DFT results

[LAK] Zn2MgS3 (Pmn21): direction-averaged hole mass mh (harmonic mean) = 0.569 m_0
[GFN1-xTB (tight binding)] 8H-silicon carbide: direction-averaged hole mass mh (harmonic mean) = 0.922 m_0; vs expt.: SiC (6H, P63mc): hole mass = 1 m_e (single overall value)
[DFT-PBEsol] NbInC2 (P63mc): direction-averaged hole mass mh (harmonic mean) = 0.757 m_0
[PBE+D3(BJ)] AsSbSTe2 (R3m): direction-averaged hole mass mh (harmonic mean) = 0.154 m_0
[optB88-vdW] Li2PNbS6 (R3), +2% strain along [1-100], no Poisson relaxation (remark: doubtful): direction-averaged hole mass mh (harmonic mean) = 1.497 m_0
[DFT-PBE] PtSnS2Se2, 2D form, isotropic in-plane strain of -1.2%: direction-averaged hole mass mh (harmonic mean) = 0.398 m_0, total energy per atom referenced to zero strain = 3.542 meV per atom, mean in-plane stress (σxx + σyy)/2 (negative in compression) = -1.121 N/m
[DFT-PBE] Ti2CaBaO6 (I-42m) (remark: doubtful): direction-averaged hole mass mh (harmonic mean) = 1.238 m_0
[GFN1-xTB (tight binding)] HfSi7C8 (P3m1) (remark: doubtful): direction-averaged hole mass mh (harmonic mean) = 1.611 m_0
[DFT-PBE] PdSrBaO3 (Imm2): direction-averaged hole mass mh (harmonic mean) = 2.101 m_0
[DFT-PBEsol] AlGa2Sc2N5 (I4mm) (remark: doubtful: the gap is so narrow that the bands may be inverted): direction-averaged hole mass mh (harmonic mean) = 0.368 m_0
[DFT-PBE] Mg4CBr4 (I4/mmm) (remark: doubtful): direction-averaged hole mass mh (harmonic mean) = 0.385 m_0
[DFT (LDA)] NbLi2OF5 (P31): direction-averaged hole mass mh (harmonic mean) = 3.223 m_0